Simulation summary

We ran HSE06-D3(BJ) on r2SCAN+rVV10 geometries on one He atom on free-standing graphene with a divacancy whose 4 rim atoms are replaced by O (remark: r2SCAN+rVV10 missed its lab check on the few such cases measured; partly strain, at r2SCAN+rVV10's lattice constant) and found that its energy relative to the free gas (at the transition state for passing through) is 1.25 eV and its barrier to pass through the sheet from its physisorption well is 1.27 eV.
We ran LAK on r2SCAN geometries on an In atom (neighbours O at 2.12, 2.15 and 2.17 Å; H at 1.78 Å; nearest metal Ga at 3.34 Å; 1.78 Å from the defect) at an O vacancy holding one H (charge 0; as H on metal; the missing O was bonded to 4 In; nearest metals In at 2.1 Å, In at 2.2 Å, In at 2.6 Å, In at 2.7 Å and Ga at 3.6 Å) in amorphous InGaZnO4 of low density (5.53 g/cm³) (remark: a learned potential made the glass; this form is never the stable one in HSE06) and found that its net s spin on the atom (in its PAW sphere) is 0.022 electrons, its net p spin on the atom (in its PAW sphere) is 0.065 electrons and its net d spin on the atom (in its PAW sphere) is 0.008 electrons.
We ran transition-state theory on ωB97M-V//r2SCAN+rVV10 on MoO2Cl2 adsorbed on a full inhibitor layer of 1,2,4-triazole (bound by triazole + NH2* → C2H2N3* + NH3; 3.4 per nm²) on a-Si<sub>3</sub>N<sub>4</sub> with an areal density of 4.3 per nm² for NH<sub>2</sub> and 4.3 per nm² for NH (10 Pa gas pressure, 1.16 nm² cell) (remark: not checked against measurements; one patch of a glass that a learned potential made; the slab has a lower form; with estimated vibrations) and found that its log10 of the equilibrium fractional coverage by the intact molecule, ignoring reactions (400 °C) is -3.9.
We ran r2SCAN ΔSCF on r2SCAN+rVV10 geometries on an F atom (bonded to 3 Rh of the surface; one of 2 alike) of reacted ClF3 (split into Cl (on Rh) and 3 × F (on Rh)) on clean Rh(111) (surface coverage 1.01 nm⁻²) (remark: its lab check passed, but had no case like this; other products may be lower) and found that its core-level F 1s binding energy (from the Fermi level, calibrated to one measured line) is 682.62 eV.
We ran HSE06 on r2SCAN+rVV10 geometries on polar orthorhombic (Pca2_1) HfO<sub>2</sub>, Sc on 6.25% of cation sites, compensating O vacancies on 1.56% of O sites, uncompensated O vacancies on 1.56% of O sites (unstressed, one Hf<sub>30</sub>Sc<sub>2</sub>O<sub>62</sub> SQS, uniform polarization inversion, SA-type oxygen displacement across the cation planes, Pbcm structure on the path) (remark: not checked against measurements) and found that its switching barrier is 196.7 meV per formula unit.
When Ag single atom on pristine 1H-phase MoS<sub>2</sub> monolayer, free-standing (adatom at its adsorption site, supercell with 81 sheet atoms) is calculated with r2SCAN+rVV10, the highest filled level relative to the vacuum (on the atom's side) is -4.49 eV and the lowest empty level relative to the vacuum (on the atom's side) is -4.21 eV.
We ran ωB97M-V//PBE0-D3(BJ) on the gas-phase reaction ReCp(CO)2(NCMe) → ReCp(CO)2 + MeCN (NCMe: acetonitrile) (remark: not checked against measurements) and found that its bond dissociation enthalpy at 298 K is 165.4 kJ/mol, its Gibbs energy of reaction at 298 K and 1 bar is 122 kJ/mol, its Gibbs energy of reaction at 500 K and 1 bar is 91 kJ/mol and its Gibbs energy of reaction at 700 K and 1 bar is 60 kJ/mol.
We ran PBEsol ΔSCF on r2SCAN+rVV10 geometries on a Ge atom (bonded to 3 Cu of the surface) of reacted GeCl2 (split into Ge (on Cu) and 2 × Cl (on Cu)) on clean Cu(111) (surface coverage 1.14 nm⁻²) (remark: its lab check passed, but had no case like this; a 3p hole stands in for the 3d one; other products may be lower) and found that its core-level Ge 3d5/2 binding energy (from the Fermi level, calibrated to one measured line) is 28.54 eV.
We ran r2SCAN meta-GGA on Si [Fd-3m] (relaxed [100] tensile loading at a fixed hydrostatic pressure of 4 GPa, with the pressurized crystal as the stress and strain reference) and found that its distance between the Si-Si neighbours that the load stretches most (at 0% tensile strain) is 2.326 Å, its distance between the Si-Si neighbours that the load stretches most (at 1% tensile strain) is 2.329 Å, its distance between the Si-Si neighbours that the load stretches most (at 2.5% tensile strain) is 2.335 Å, its distance between the Si-Si neighbours that the load stretches most (at 5% tensile strain) is 2.345 Å, its distance between the Si-Si neighbours that the load stretches most (at 7.5% tensile strain) is 2.356 Å and its distance between the Si-Si neighbours that the load stretches most (at 10% tensile strain) is 2.369 Å.
When arsenic at the dysprosium position (As<sub>Dy</sub>) in bixbyite Dy<sub>2</sub>O<sub>3</sub> (Wyckoff 8a site with 6 O neighbours, mean distance 2.28 Å, chemical potentials set to the elemental phases) is calculated with rev-vdW-DF2 with HSE06 band edges (remark: the guest's 4f shell is frozen; not checked against measurements), the formation energy with Fermi level in mid gap is 6.90 eV and the most stable charge with Fermi level in mid gap is 0.00 e.
We ran DFT (PBEsol) on randomly distributed Hf_Al substitutional defects in HfAl [Cmcm] (Al-site fraction 12%, overall site fraction 6.2/100) and found that its root-mean-square displacement of the atoms from their lattice sites is 0.11 Å and its largest principal strain against the perfect crystal at equal volume (in any cell, uncertain by up to 2 points) is 2.1 %.
We ran HSE06 on r2SCAN geometries on an O atom (bonded to 1 In and 2 Ga; to 1 In, 2 Ga and 1 Zn without the defect; 1.55 Å from the defect) at an O vacancy (charge +2; the missing O was bonded to 2 In and 1 Ga; nearest metals Ga at 2.0 Å, Ga at 2.4 Å, In at 2.4 Å, In at 3.0 Å and Ga at 3.0 Å) in In-Ga-Zn oxide (amorphous, 1:3:2 metal atomic ratio) (remark: such values missed their lab check; a learned potential made the glass; includes a lasting rearrangement of the glass) and found that its quadrupole coupling C_Q of ¹⁷O is 3.92 MHz.
We ran HSE06-D3(BJ)//r2SCAN+rVV10 on the reaction O-H* + LaCp3 → O-La(C5H5)2* + CpH (LaCp3 = tris(cyclopentadienyl)lanthanum) on amorphous SiO2 with 4.1 OH per nm² (1.45 nm² cell) (remark: not checked against measurements; one patch of a glass that a learned potential made; the slab has a lower form) and found that its reaction energy (from the separated reactants to the adsorbed products) is -1.65 eV, its reaction energy (from the separated reactants to the separated products) is -1.02 eV and its desorption energy of the gaseous product is 0.63 eV.
When Fe adsorbed on a freestanding phosphorene monolayer is calculated with HSE06 hybrid DFT (remark: depends on the cell's size; the same atoms are lower as another defect; such values missed their lab check), the transition level above valence band (0/-1) is 1.77 eV, the transition level below conduction band (0/-1) is -0.17 eV and the transition level relative to the vacuum level (0/-1) is -3.69 eV.
We ran HSE06 on r2SCAN geometries on a Ga atom (neighbours O at 1.90, 1.91, 1.91, 1.97 and 2.01 Å; nearest metal Ga at 2.84 Å; 5.17 Å from the defect) at an O vacancy (charge +1; the missing O was bonded to 3 Ga; nearest metals Ga at 1.9 Å, Ga at 2.1 Å, Ga at 2.4 Å, Ga at 2.4 Å and Ga at 3.2 Å) in non-crystalline Ga-Zn oxide of metal composition Ga:Zn = 5:1 (remark: a learned potential made the glass; this form is never the stable one in HSE06) and found that its net s spin on the atom (in its PAW sphere) is 0.002 electrons, its net p spin on the atom (in its PAW sphere) is 0.003 electrons and its net d spin on the atom (in its PAW sphere) is 0.001 electrons.
When Ti<sub>2</sub>Rh [I4/mmm] (geometry optimized at the r²SCAN level) is calculated with LAK, the product ρλ of resistivity and mean free path (constant mean free path, along a) is 13.1 ×10⁻¹⁶ Ω m², the product ρλ of resistivity and mean free path (constant mean free path, along c) is 23.1 ×10⁻¹⁶ Ω m² and the product ρλ of resistivity and mean free path (constant mean free path, from the conductivity's mean over directions) is 15.3 ×10⁻¹⁶ Ω m².
When an O atom (in O2; bonded to O, and to Si of the surface; one of 2 alike) of reacted O2 (inserted into a surface Si-Si bond) on dimer-reconstructed Si<sub>0.5</sub>Ge<sub>0.5</sub>(100) bearing OH on Si and H on Ge in all dimers, in an alternating left-right pattern along the row (surface coverage 0.82 nm⁻²) is calculated with r2SCAN ΔSCF on r2SCAN+rVV10 geometries (remark: not checked against measurements; one random arrangement of the alloy; other products may be lower; less sure, as electrons probably drifted into a level that the hole pulls down), the core-level O 1s binding-energy shift (relative to O bonded to 2 H in gaseous H2O) is -3.86 eV and the final-state (screening) part of the O 1s shift (relative to O bonded to 2 H in gaseous H2O) is -5.12 eV.
When gas-phase GaH<sub>2</sub>(NiPr<sub>2</sub>) fragmenting into GaH(NiPr<sub>2</sub>) and atomic hydrogen is calculated with ωB97M-V//ωB97X-D3(BJ) (remark: not checked against measurements), the bond dissociation energy at 0 K is 3.47 eV.
We ran rev-vdW-DF2 on the reaction Ti(CH3)(Cp)* → Ti(CH3)* + (Cp)* on Si-terminated TiSi(210) (axes b < c < a) (remark: the saddle has no imaginary mode on a rigid slab; DFT didn't follow the whole path) and found that its Ti-C distance in the transition state (breaking bond) is 3.98 Å, its net Bader charge on the adsorbate in the transition state is -0.15 e and its zero-point correction to the forward barrier is -0.03 eV.
When the Si–O bond-breaking reaction in H<sub>2</sub>SO<sub>4</sub>-assisted aqueous hydrolysis of a low-k organosilicate, modeled by the Si(CH<sub>3</sub>)(OH)<sub>2</sub>-OSiH<sub>3</sub> cluster (with 3 extra waters treated explicitly, 1 mol L⁻¹ preassembled etchant, via an associative path other than the lowest path identified) is calculated with PBE0-D3(BJ)/SMD//B3LYP-D4 (remark: this method missed its lab check), the Gibbs energy barrier at 25 °C (largest rise from the reactants or any minimum reached first) is 84.4 kJ/mol.
When the gas-phase reaction ZnCl(OtBu) → Zn(OtBu) + Cl is calculated with ωB97M-V//PBE0-D3(BJ), the bond dissociation enthalpy at 298 K is 441.1 kJ/mol, the Gibbs energy of reaction at 298 K and 1 bar is 402 kJ/mol, the Gibbs energy of reaction at 500 K and 1 bar is 374 kJ/mol and the Gibbs energy of reaction at 700 K and 1 bar is 346 kJ/mol.
We ran r2SCAN+rVV10 on tBuOH adsorbed on TiN(111), with a full layer of NH in the places of the next N (coverage 1.08 per nm², intact) (remark: an idealized termination) and found that its deformation energy of the surface is 0.06 eV, its deformation energy of the adsorbate is 0.00 eV, its interaction energy of the deformed adsorbate and surface is -0.63 eV and its nonlocal dispersion term of the adsorption energy is -0.32 eV.
We ran r2SCAN+rVV10 on a shorted capacitor of polar (Pca21) Hf0.5Zr0.5O2 (001) on Ti-ended TiN(111) and under W(110) (8 cation planes thick, ordered alloy, rock-salt TiN and bcc W strained to fit the film, abrupt single-domain model, polarization counted from cubic fluorite, polarized toward the top interface, planes counted from the interface that the polarization points away from) (remark: not checked against measurements) and found that its mean cation Bader charge in cation plane 7 is 2.66 e and its mean cation Bader charge in cation plane 8 is 2.27 e.
We ran HISS on carbon at the oxygen position (C<sub>O</sub>) in β-Ga<sub>2</sub>O<sub>3</sub> [C2/m] (3-coordinate O site, mean O–Ga bond length 1.91 Å, spin-only moments 0 μB (charge +4) and 1 μB (charge +3), charge +4 in a higher-lying local minimum) (remark: it has rearranged away from the named sites; one charge is never the lowest (negative U); an unsure charge correction; this method missed its lab check) and found that its transition level above valence band (+4/+3) is 2.89 eV and its transition level below conduction band (+4/+3) is 2.50 eV.
We ran ωB97M-V//ωB97X-D3(BJ) on gaseous Rh(EtCp) and found that its ground-state spin multiplicity is 3.
When silicon at the phosphorus position (Si<sub>P</sub>) in zinc-blende AlP (q = -1, without phonon-carrier scattering) is calculated with PBEsol (partly with r2SCAN force constants) + T-matrix and Boltzmann transport (remark: the same calculation in r2SCAN missed its lab check on dopants that give free carriers; the defect's scattering is probably a little low; the change in the bonds probably reaches beyond the atoms calculated), the lattice thermal conductivity at 300 K (1e17 defects/cm³) is 82.6 W/(m K), the lattice thermal conductivity at 300 K (1e18 defects/cm³) is 82.5 W/(m K), the lattice thermal conductivity at 300 K (1e19 defects/cm³) is 81.3 W/(m K), the lattice thermal conductivity at 300 K (1e20 defects/cm³) is 72.2 W/(m K) and the lattice thermal conductivity at 300 K (1e21 defects/cm³) is 45.3 W/(m K).
We ran r2SCAN+rVV10 on Al/Nb co-substituted Pca2₁ HfO<sub>2</sub> (Al on 3.12% of cation sites, Nb on 3.12% of cation sites) (unstressed, one Hf<sub>30</sub>AlNbO<sub>64</sub> SQS, uniform polarization inversion, SA-type oxygen displacement across the cation planes, Pbcm structure on the path) (remark: not checked against measurements) and found that its switching barrier is 159.9 meV per formula unit, its energy of the reversed state relative to the start, with the dopants left in place is -1.8 meV per formula unit and its spontaneous polarization (half the charge switched along c) is 70.7 μC/cm².
When the gas-phase DEA channel Al(SiH<sub>3</sub>) + e⁻ → Al⁻ + SiH<sub>3</sub> is calculated with r2SCAN-D4//ωB97X-D3(BJ) (remark: not checked against measurements), the thermochemical threshold energy at 0 K is 1.63 eV.
We ran r2SCAN+rVV10 on monoclinic (P21/c) Hf0.25Zr0.75O2 with Ba on 6.25% of the cation sites and compensating vacancies on 3.12% of the O sites (stress-free, one quasi-random Zr23Hf7Ba2O62 cell) and found that its mean Bader charge of Ba is 1.54 e, its mean Bader charge of Zr is 2.67 e, its mean Bader charge of Hf is 2.72 e and its mean Bader charge of O is -1.35 e.
We ran scalar-relativistic Hartree-Fock on an isolated pair of neutral Br and Tc atoms (lowest electronic state found, head-on collision, by centre-of-mass energy) (remark: not checked against measurements) and found that its distance of closest approach (at 1 eV) is 1.962 Å, its distance of closest approach (at 3 eV) is 1.869 Å, its distance of closest approach (at 10 eV) is 1.673 Å, its distance of closest approach (at 30 eV) is 1.433 Å, its distance of closest approach (at 100 eV) is 1.146 Å and its distance of closest approach (at 300 eV) is 0.892 Å.
We ran r2SCAN meta-GGA on Ag_i in amorphous Ti<sub>38</sub>B<sub>25</sub>N<sub>37</sub> (optimized from starting points in the largest free-volume pockets, avg. over sites) (remark: not checked against measurements; a learned potential made the glass) and found that its solution energy (against bulk Ag) is 1.96 eV.
We ran DFT (PBEsol) on Ti [P6<sub>3</sub>/mmc] (under (0001)[2-1-10] shear, all other stress components relaxed) (remark: not checked against measurements; in r2SCAN the structure is unstable, or nearly so, even before it's strained; sensitive to the electronic smearing; earlier instabilities weren't tested) and found that its engineering shear strain at the peak stress is 17.5 %.